Relaxed structures from a DFT study of (benzene)(1,3-cyclohexadiene)ruthenium adsorbed on bare Mo(110)

They can include metastable forms and reference structures, such as a clean host or a free molecule. Learned potentials proposed many of the starting structures, and made any amorphous part.

A slab (C12H14Mo64Ru), relaxed in r2SCAN+rVV10 with the first 32 atoms held:
91
Lattice="10.8912 0 0 -3.6304 10.2683 0 0 0 28" pbc="T T F"
Mo 0.908 1.284 5
Mo 3.63 1.284 5
Mo 6.353 1.284 5
Mo 9.076 1.284 5
Mo 0 3.851 5
Mo 2.723 3.851 5
Mo 5.446 3.851 5
Mo 8.168 3.851 5
Mo -0.908 6.418 5
Mo 1.815 6.418 5
Mo 4.538 6.418 5
Mo 7.261 6.418 5
Mo -1.815 8.985 5
Mo 0.908 8.985 5
Mo 3.63 8.985 5
Mo 6.353 8.985 5
Mo 0 0 7.223
Mo 2.723 0 7.223
Mo 5.446 0 7.223
Mo 8.168 0 7.223
Mo -0.908 2.567 7.223
Mo 1.815 2.567 7.223
Mo 4.538 2.567 7.223
Mo 7.261 2.567 7.223
Mo -1.815 5.134 7.223
Mo 0.908 5.134 7.223
Mo 3.63 5.134 7.223
Mo 6.353 5.134 7.223
Mo -2.723 7.701 7.223
Mo 0 7.701 7.223
Mo 2.723 7.701 7.223
Mo 5.446 7.701 7.223
Mo 0.91 1.283 9.449
Mo 3.622 1.269 9.419
Mo 6.339 1.277 9.432
Mo 9.064 1.313 9.439
Mo 2.722 3.823 9.434
Mo 8.166 3.879 9.432
Mo 6.357 9.001 9.432
Mo 0.002 3.851 9.46
Mo 5.446 3.856 9.463
Mo -0.901 6.416 9.47
Mo 1.824 6.396 9.463
Mo 4.54 6.41 9.486
Mo 7.246 6.431 9.468
Mo -1.812 8.979 9.454
Mo 0.922 8.97 9.455
Mo 3.65 8.968 9.466
Mo 5.428 0.005 11.538
Mo 0.045 0.021 11.574
Mo -0.873 2.545 11.569
Mo 1.807 2.564 11.58
Mo 0.889 5.099 11.593
Mo 9.056 5.112 11.611
Mo -2.705 7.74 11.577
Mo 0.021 7.684 11.586
Mo 4.578 10.215 11.609
Mo -0.897 10.262 11.567
Mo 7.272 2.547 11.664
Mo 4.52 2.588 11.655
Mo 3.584 5.076 11.675
Mo 6.357 5.189 11.666
Mo 2.736 7.675 11.66
Mo 5.543 7.809 11.691
C 7.325 4.07 13.538
H 4.061 10.14 13.505
Ru 4.611 6.3 13.563
H 2.476 8.443 13.59
C 5.833 2.087 13.658
C 4.598 9.134 13.659
C 7.193 2.61 13.778
H 8.323 4.442 13.833
C 4.674 2.97 13.868
C 3.512 8.149 13.943
H 5.702 1.049 13.98
C 6.244 4.884 14.19
H 3.807 2.475 14.298
H 7.914 2.108 14.415
C 4.969 4.291 14.433
H 6.391 9.943 14.579
H 6.656 5.557 14.935
C 5.506 9.37 14.867
H 6.73 7.613 14.986
C 3.512 7.379 15.159
H 4.471 4.496 15.378
H 2.612 6.861 15.473
C 5.916 8.076 15.56
H 4.945 9.977 15.593
C 4.752 7.129 15.739
H 6.339 8.302 16.547
H 4.811 6.413 16.552

The free adsorbate (C12H14Ru), relaxed in r2SCAN+rVV10:
27
C12H14Ru
Ru -1.027 -0.238 0.523
C 1.396 -1.822 -1.51
C 0.163 -2.494 -1.646
C -0.653 -2.695 -0.553
C -0.293 -2.187 0.731
C 0.89 -1.373 0.829
C 1.751 -1.286 -0.296
H 2.061 -1.737 -2.361
H -0.126 -2.896 -2.609
H -1.551 -3.293 -0.652
H -0.785 -2.575 1.624
H 1.285 -1.118 1.806
H 2.71 -0.793 -0.182
C 0.71 1.999 -0.378
C 0.556 2.179 1.144
C -0.709 1.5 1.624
C -1.928 1.625 0.865
C -1.765 1.405 -0.53
C -0.403 1.118 -0.912
H 0.694 2.968 -0.894
H 1.672 1.541 -0.614
H 1.41 1.738 1.666
H 0.545 3.242 1.419
H -0.827 1.446 2.706
H -2.911 1.703 1.316
H -2.615 1.317 -1.197
H -0.249 0.725 -1.916

A slab (C12H14Mo64Ru), relaxed in rev-vdW-DF2 with the first 32 atoms held:
91
Lattice="10.9054 0 0 -3.6351 10.2817 0 0 0 28.0364" pbc="T T F"
Mo 0.909 1.286 5.007
Mo 3.635 1.286 5.007
Mo 6.361 1.286 5.007
Mo 9.088 1.286 5.007
Mo 0 3.856 5.007
Mo 2.727 3.856 5.007
Mo 5.453 3.856 5.007
Mo 8.179 3.856 5.007
Mo -0.909 6.426 5.007
Mo 1.817 6.426 5.007
Mo 4.544 6.426 5.007
Mo 7.27 6.426 5.007
Mo -1.817 8.997 5.007
Mo 0.909 8.997 5.007
Mo 3.635 8.997 5.007
Mo 6.361 8.997 5.007
Mo 0 0 7.232
Mo 2.727 0 7.232
Mo 5.453 0 7.232
Mo 8.179 0 7.232
Mo -0.909 2.57 7.232
Mo 1.817 2.57 7.232
Mo 4.544 2.57 7.232
Mo 7.27 2.57 7.232
Mo -1.817 5.141 7.232
Mo 0.909 5.141 7.232
Mo 3.635 5.141 7.232
Mo 6.361 5.141 7.232
Mo -2.727 7.711 7.232
Mo 0 7.711 7.232
Mo 2.727 7.711 7.232
Mo 5.453 7.711 7.232
Mo 3.628 1.273 9.433
Mo 6.348 1.282 9.443
Mo 9.073 1.315 9.45
Mo 2.728 3.827 9.447
Mo 8.174 3.884 9.442
Mo 6.366 9.012 9.443
Mo 0.912 1.284 9.46
Mo 0.001 3.856 9.47
Mo 5.454 3.861 9.473
Mo -0.904 6.422 9.481
Mo 1.825 6.405 9.473
Mo 4.547 6.42 9.501
Mo 7.255 6.439 9.482
Mo -1.813 8.992 9.465
Mo 0.923 8.98 9.464
Mo 3.655 8.98 9.475
Mo 5.434 0.003 11.547
Mo 0.047 0.024 11.586
Mo -0.876 2.549 11.58
Mo 1.81 2.567 11.595
Mo 0.89 5.104 11.608
Mo 9.069 5.118 11.626
Mo 0.021 7.695 11.6
Mo -2.708 7.751 11.596
Mo 4.576 10.23 11.614
Mo -0.896 10.277 11.585
Mo 4.534 2.591 11.677
Mo 7.28 2.554 11.675
Mo 3.584 5.079 11.681
Mo 6.361 5.191 11.682
Mo 2.742 7.682 11.67
Mo 5.557 7.825 11.71
H 4.051 10.151 13.502
C 7.345 4.086 13.554
Ru 4.609 6.304 13.582
H 2.46 8.453 13.595
C 5.856 2.095 13.702
C 4.596 9.138 13.669
C 7.216 2.623 13.801
H 8.352 4.464 13.843
C 4.695 2.973 13.907
H 5.727 1.046 14.015
C 3.504 8.155 13.953
C 6.263 4.904 14.209
H 3.818 2.476 14.335
H 7.959 2.117 14.423
C 4.987 4.302 14.466
H 6.392 9.963 14.589
C 5.498 9.389 14.882
H 6.684 5.582 14.956
H 6.748 7.639 15.055
C 3.5 7.381 15.172
H 4.498 4.501 15.426
H 2.592 6.863 15.491
C 5.905 8.102 15.6
H 4.93 10.015 15.6
C 4.746 7.139 15.758
H 4.807 6.413 16.574
H 6.299 8.346 16.605

A slab (C12H14Mo64Ru), relaxed in vdW-DF2 with the first 32 atoms held:
91
Lattice="11.1831 0 0 -3.7277 10.5435 0 0 0 28.7504" pbc="T T F"
Mo 0.932 1.318 5.134
Mo 3.727 1.318 5.134
Mo 6.523 1.318 5.134
Mo 9.319 1.318 5.134
Mo 0 3.954 5.134
Mo 2.796 3.954 5.134
Mo 5.592 3.954 5.134
Mo 8.387 3.954 5.134
Mo -0.932 6.59 5.134
Mo 1.864 6.59 5.134
Mo 4.66 6.59 5.134
Mo 7.456 6.59 5.134
Mo -1.864 9.226 5.134
Mo 0.932 9.226 5.134
Mo 3.727 9.226 5.134
Mo 6.523 9.226 5.134
Mo 0 0 7.417
Mo 2.796 0 7.417
Mo 5.592 0 7.417
Mo 8.387 0 7.417
Mo -0.932 2.636 7.417
Mo 1.864 2.636 7.417
Mo 4.66 2.636 7.417
Mo 7.456 2.636 7.417
Mo -1.864 5.272 7.417
Mo 0.932 5.272 7.417
Mo 3.727 5.272 7.417
Mo 6.523 5.272 7.417
Mo -2.796 7.907 7.417
Mo 0 7.907 7.417
Mo 2.796 7.907 7.417
Mo 5.592 7.907 7.417
Mo 0.929 1.31 9.702
Mo 3.722 1.308 9.69
Mo 6.516 1.331 9.716
Mo 9.287 1.351 9.708
Mo 2.794 3.917 9.675
Mo -0.003 3.95 9.702
Mo 5.593 3.953 9.739
Mo 8.381 3.98 9.679
Mo -0.926 6.587 9.718
Mo 1.87 6.578 9.714
Mo 4.68 6.573 9.733
Mo 7.429 6.607 9.728
Mo -1.857 9.218 9.704
Mo 0.948 9.22 9.699
Mo 3.755 9.206 9.723
Mo 6.523 9.243 9.69
Mo 0.053 0.031 11.861
Mo -0.93 2.646 11.867
Mo 1.855 2.642 11.874
Mo 0.919 5.239 11.906
Mo -1.841 5.29 11.877
Mo -2.787 7.936 11.886
Mo 0.024 7.902 11.902
Mo 2.764 7.877 11.914
Mo -0.928 10.526 11.879
Mo 1.858 10.513 11.851
Mo 4.671 10.476 11.904
Mo 4.606 2.606 11.991
Mo 3.671 5.231 11.964
Mo 6.581 5.277 12.004
Mo 7.469 2.679 12.052
Mo 5.68 8.003 12.054
Ru 4.715 6.232 13.883
H 4.415 10.27 13.958
C 5.046 9.341 14.057
C 5.886 1.956 14.29
C 7.22 2.51 14.305
C 7.343 3.969 14.306
H 3.051 8.48 14.332
H 5.777 0.883 14.432
C 4.733 2.784 14.469
H 8.325 4.356 14.549
H 7.045 10.149 14.533
C 4.106 8.271 14.556
H 8.033 1.909 14.694
H 3.802 2.297 14.73
C 6.226 4.725 14.895
C 4.946 4.136 14.982
C 6.181 9.713 15.05
H 7.221 7.822 15.281
H 6.508 5.518 15.579
H 4.22 4.5 15.707
H 5.806 10.493 15.729
C 4.294 7.739 15.92
C 6.661 8.525 15.92
H 3.442 7.278 16.41
C 5.488 7.835 16.569
H 7.368 8.879 16.676
H 5.602 7.421 17.565
